Task: estimate the LDA result for the neutral point defect V_Al (site 2 of 3) in Zn2GaAl3O8 (Cm) (relative to the pure elements, supercell of 28 atoms).
Answer: E_form 11.39 eV

Task: estimate the PBEsol result for the neutral point defect V_Y in YSc2N3 (P2/m) (relative to the pure elements, supercell of 24 atoms).
Answer: E_form 9.34 eV

Task: estimate the LDA result for the neutral point defect Bi_Sc in a sheet of ScGeBiTe4 (relative to the pure elements, supercell of 28 atoms) (remark: doubtful: it includes the strain energy of another functional's geometry).
Answer: E_form 2.39 eV

Task: estimate the PBE result for the neutral point defect Ti_Zr in ZrTiN2O (Cc) (relative to the pure elements, supercell of 30 atoms).
Answer: E_form 0.97 eV

Q: What does r²SCAN give for a neutral Ga-on-Sb antisite (site 5 of 5) in InGa4Sb5 (Cm) (30-atom cell, from the pure elements) (remark: doubtful: it includes the strain energy of another functional's geometry)?
A: The E_form is 1.20 eV.

Q: What does r²SCAN give for the neutral point defect V_B in Ni20B6Sn3 (Fm-3m) (relative to the pure elements, supercell of 29 atoms)?
A: The E_form is 1.91 eV.

Q: What does PET-OMat-S (machine-learned potential) give for the neutral point defect V_Te (site 4 of 5) in AuSb2GaTe5 (P3m1) (relative to the pure elements, supercell of 36 atoms) (remark: doubtful: it includes the strain energy of another functional's geometry)?
A: The E_form is 1.06 eV.

Q: What does PBE+D3 give for a neutral H interstitial in GeSi2N4 (P21/m) (28-atom cell, from the pure elements) (remark: doubtful: it includes the strain energy of another functional's geometry)?
A: The E_form is 2.62 eV.

Task: estimate the PBE result for the neutral point defect N_C in Hf2Zr2CN3 (P-6m2) (relative to the pure elements, supercell of 32 atoms) (remark: doubtful: it includes the strain energy of another functional's geometry).
Answer: E_form -2.03 eV

Q: What does PBEsol give for the neutral point defect Sb_In in ordered In0.5Ga0.5Sb (P3m1) (relative to the pure elements, supercell of 36 atoms) (remark: doubtful)?
A: The E_form is 1.24 eV.

Task: estimate the LDA result for the neutral point defect O_i in ilmenite CdSnO3 (relative to the pure elements, supercell of 40 atoms).
Answer: E_form 1.51 eV

Q: What does r²SCAN give for a neutral Mo-on-V antisite in VMoN2 (P-3m1) (36-atom cell, from the pure elements)?
A: The E_form is 1.72 eV.

Q: What does revPBE+D3(BJ) give for the neutral point defect V_Al (next to 4 As) in Al3PAs2 (P3m1) (relative to the pure elements, supercell of 24 atoms) (remark: doubtful)?
A: The E_form is 3.72 eV.

Q: What does LAK give for the neutral point defect V_Al (next to 4 As) in Al5PAs3Sb (R3m) (relative to the pure elements, supercell of 40 atoms) (remark: doubtful: it includes the strain energy of another functional's geometry)?
A: The E_form is 3.63 eV.

Q: What does PBEsol give for a neutral Ni vacancy (site 2 of 2) in NiP2O6 (C2/c) (36-atom cell, from the pure elements)?
A: The E_form is 3.56 eV.

Q: What does PET-OMat-S (machine-learned potential) give for a neutral C interstitial in ZrNb3C4 (R-3m) (32-atom cell, from the pure elements)?
A: The E_form is 4.29 eV.

Task: estimate the LDA result for the neutral point defect V_Sn (site 1 of 2) in MoReSn2S8 (P3m1) (relative to the pure elements, supercell of 36 atoms) (remark: doubtful: it includes the strain energy of another functional's geometry).
Answer: E_form 3.11 eV

Q: What does r²SCAN give for the neutral point defect V_Nb (site 2 of 2) in HfNb3O8 (R-3m) (relative to the pure elements, supercell of 36 atoms)?
A: The E_form is 0.30 eV.

Q: What does PBE give for the neutral point defect V_Si (site 2 of 4) in TiSiC2 (P1) (relative to the pure elements, supercell of 48 atoms)?
A: The E_form is 5.52 eV.

Task: estimate the PBE+D3(BJ) result for the neutral point defect V_Se (site 2 of 3) in NbWSe3Te (P3m1) (relative to the pure elements, supercell of 24 atoms).
Answer: E_form 2.70 eV

Task: estimate the optB86b-vdW result for the neutral point defect B_i in C54-TiSi2 (36-atom simulation cell, Si-rich chemical potentials) (remark: doubtful: it includes the strain energy of another functional's geometry).
Answer: E_form 0.83 eV

Task: estimate the PBEsol result for a neutral N vacancy in wurtzite AlN (P63mc) (48-atom cell, Al-rich).
Answer: E_form 3.14 eV

Task: estimate the r²SCAN result for the neutral point defect Si_Ni (next to 2 Co, 4 Ge, 2 Ni and 2 Si) in CoNi3SiGe3 (Pm) (relative to the pure elements, supercell of 32 atoms).
Answer: E_form 2.31 eV

Q: What does MACE-MPA-0 (machine-learned potential) give for the neutral point defect V_Zr in ordered Hf0.5Zr0.5Mo2 (F-43m) (relative to the pure elements, supercell of 24 atoms)?
A: The E_form is 4.75 eV.